Simulation summary

crystal; symmetry; case; method; remark; result
rhombohedral tellurium disulfide; R-3m, no. 166; -; HSE06+D3, of the electrons alone, at long wavelengths; -; "Δn 1.593; index of refraction (n) 3.797"
In2GaAlP4; I-42m; -; r2SCAN meta-GGA; -; formation energy per atom -0.48 eV per atom
rhombohedral Sr6ScAlB6O18; R-3, no. 148; (31-42) surface plane; r2SCAN meta-GGA; -; surface energy 1.23 J/m²
RaGeO3; P63/mmc; -; r2SCAN meta-GGA; -; "ρ 7.74 g/cc; energy relative to competing phases 94 meV per atom; crystal binding energy relative to isolated atoms 5.12 eV per atom"
K2Cr3Hf4Si3O24; C2; -; r2SCAN meta-GGA; -; "clamped-ion dielectric permittivity ε(∞) 3.38; minimum optical vibrational frequency 21 cm^-1; highest zone-centre phonon wavenumber with the longitudinal-optical (LO) correction 1094 cm^-1; max. principal BEC of Hf 6.57 e; highest principal index of refraction 1.85"
Ti4SiC3; P63/mmc; -; r2SCAN meta-GGA; -; "logarithmic average phonon frequency ω_log 30.2 meV; London magnetic penetration depth of the defect-free crystal from r2SCAN 62 nm; clean-limit coherence length (r2SCAN) 193 nm; superconducting gap variation over the Fermi surface (r2SCAN) 84 %; r2SCAN product λ⟨ω²⟩ of EPC constant and mean square phonon frequency 817 meV²"
monoclinic CuNaSiS3; Cc, no. 9; (100) surface plane; r2SCAN meta-GGA; -; surface energy 0.20 J/m²
rhombohedral Y5LaCa2Te8; R-3m, no. 166; -; r2SCAN+rVV10; -; "ρ 5.78 g/cc; energy relative to competing phases 31 meV per atom; crystal binding energy relative to isolated atoms 4.82 eV per atom; N(EF) 0.47 per eV per atom"
monoclinic RhOs3SrB4; Pc, no. 7; -; r2SCAN meta-GGA; -; formation energy per atom -0.35 eV per atom
cubic AlNb6Ta; Pm-3, no. 200; (210) surface plane; r2SCAN meta-GGA; -; workfunction 3.83 eV
tetragonal Al2GaInSb4; P-42m, no. 111; -; r2SCAN+rVV10; -; bulk modulus B0 54 GPa
antipovite (Cu5O10P2); -; -; r2SCAN+U; without LO-TO splitting; highest phonon wavenumber at q = 0 (without LO–TO splitting) 1141 cm^-1
triclinic GeSb4SiO13B2; P1, no. 1; -; HSE06 hybrid DFT; -; magnetic moment 0.00 μB per atom
hexagonal iridium monoboride; P-6m2, no. 187; -; r2SCAN meta-GGA; -; magnetic moment 0.00 μB per atom
rhombohedral AlHf3LiC4; R3m, no. 160; -; phonons alone in r2SCAN, at 300 K; -; mean free path of conduction electrons at 300 K with the r2SCAN meta-GGA 8.0 nm
monoclinic CuAg2O4; P21/c, no. 14; -; HSE06 hybrid DFT; -; "theoretical minimum direct band gap 1.81 eV; ρ 6.74 g/cc; energy relative to competing phases 221 meV per atom"